We ran B2GP-PLYP-D3(BJ)//ωB97X-D3(BJ) on gaseous HCS⁻ (singlet, anion of: thioformyl radical) and found that its electronic energy of the triplet relative to the singlet is 0.39 eV.
We ran r2SCAN-D4//ωB97X-D3(BJ) on gaseous LaCp (name: (cyclopentadienyl)lanthanum) (remark: a ground state's spin is unsure) and found that its electronic energy of the triplet relative to the singlet is -0.06 eV.
We ran B2GP-PLYP-D3(BJ)//ωB97X-D3(BJ) on gaseous WO2Cl⁻ (singlet, anion of: chlorodioxotungsten) and found that its electronic energy of the triplet relative to the singlet is 0.60 eV.
We ran r2SCAN-D4//ωB97X-D3(BJ) on gaseous PtS2 (name: platinum disulfide) and found that its electronic energy of the triplet relative to the singlet is 0.51 eV.
When gaseous HfCpBr (name: bromo(cyclopentadienyl)hafnium) is calculated with r2SCAN-D4//ωB97X-D3(BJ) (remark: a ground state's spin is unsure), the electronic energy of the triplet relative to the singlet is -0.04 eV.
When gaseous IrCp(SMe2) (name: (cyclopentadienyl)(dimethyl sulfide)iridium) is calculated with B2GP-PLYP-D3(BJ)//ωB97X-D3(BJ) (remark: a ground state's spin is unsure), the electronic energy of the triplet relative to the singlet is 0.30 eV.
When gaseous YH2⁻ (singlet, anion of: yttrium dihydride) is calculated with ωB97M-V//ωB97X-D3(BJ), the electronic energy of the triplet relative to the singlet is 0.56 eV.
We ran PBE0-D3(BJ)//ωB97X-D3(BJ) on gaseous IrO2(OH) (name: hydroxodioxoiridium) and found that its electronic energy of the triplet relative to the singlet is 0.44 eV.
We ran ωB97M-V//ωB97X-D3(BJ) on gaseous Ru(CO)2(PMe3) (name: dicarbonyl(trimethylphosphine)ruthenium) and found that its electronic energy of the triplet relative to the singlet is 0.38 eV.
When gaseous TiF2(OH)⁻ (singlet, anion of: difluoro(hydroxo)titanium) is calculated with PBE0-D3(BJ)//ωB97X-D3(BJ), the electronic energy of the triplet relative to the singlet is -0.01 eV.
We ran ωB97M-V//ωB97X-D3(BJ) on gaseous TiCp(OMe)2⁻ (singlet, anion of: (cyclopentadienyl)dimethoxotitanium) (remark: a ground state's spin is unsure; more diffuse functions might bind the anion more; the ion is at best metastable) and found that its electronic energy of the triplet relative to the singlet is 0.00 eV.
We ran PBE0-D3(BJ)//ωB97X-D3(BJ) on gaseous MoCl5(NHMe2)⁺ (singlet, cation of: pentachloro(dimethylamine)molybdenum) (remark: a ground state's spin is unsure) and found that its electronic energy of the triplet relative to the singlet is 0.22 eV.
When gaseous RuO2 (name: ruthenium dioxide) is calculated with PBE0-D3(BJ)//ωB97X-D3(BJ), the electronic energy of the triplet relative to the singlet is 0.39 eV.
We ran r2SCAN-D4//ωB97X-D3(BJ) on gaseous IrI3 (name: iridium triiodide) (remark: a ground state's spin is unsure) and found that its electronic energy of the triplet relative to the singlet is -0.19 eV and its electronic energy of the quintet relative to the singlet is -0.07 eV.
We ran PBE0-D3(BJ)//ωB97X-D3(BJ) on gaseous ScCl (name: scandium monochloride) (remark: a ground state's spin is unsure) and found that its electronic energy of the triplet relative to the singlet is -0.09 eV.
When gaseous SbF2⁻ (singlet, anion of: antimony difluoride) is calculated with r2SCAN-D4//ωB97X-D3(BJ), the electronic energy of the triplet relative to the singlet is 0.15 eV.
When gaseous MoO2(OiPr)⁻ (singlet, anion of: isopropoxodioxomolybdenum) is calculated with r2SCAN-D4//ωB97X-D3(BJ), the electronic energy of the triplet relative to the singlet is 0.17 eV.
When gaseous IrOBr4⁺ (singlet, rearranged, cation of: tetrabromooxoiridium) is calculated with B2GP-PLYP-D3(BJ)//ωB97X-D3(BJ), the electronic energy of the triplet relative to the singlet is 0.59 eV.
When gaseous MoCl2Br3⁺ (singlet, cation of: tribromodichloromolybdenum) is calculated with ωB97M-V//ωB97X-D3(BJ) (remark: a ground state's spin is unsure), the electronic energy of the triplet relative to the singlet is 0.10 eV.
When gaseous P(vinyl) (name: vinylphosphorus) is calculated with B2GP-PLYP-D3(BJ)//ωB97X-D3(BJ), the electronic energy of the triplet relative to the singlet is 0.32 eV.
We ran ωB97M-V//ωB97X-D3(BJ) on gaseous TaCl2(NMe2) (name: dichloro(dimethylamido)tantalum) (remark: a ground state's spin is unsure; spin-contaminated) and found that its electronic energy of the triplet relative to the singlet is 0.11 eV.
When gaseous RuOCl2 (name: dichlorooxoruthenium) is calculated with r2SCAN-D4//ωB97X-D3(BJ) (remark: a ground state's spin is unsure), the electronic energy of the triplet relative to the singlet is -0.03 eV.
We ran r2SCAN-D4//ωB97X-D3(BJ) on gaseous ZrO (name: zirconium monoxide) (remark: a ground state's spin is unsure) and found that its electronic energy of the triplet relative to the singlet is -0.09 eV.
When gaseous TeOBr⁻ (singlet, anion of: bromooxotellurium) is calculated with ωB97M-V//ωB97X-D3(BJ) (remark: a ground state's spin is unsure), the electronic energy of the triplet relative to the singlet is 0.07 eV.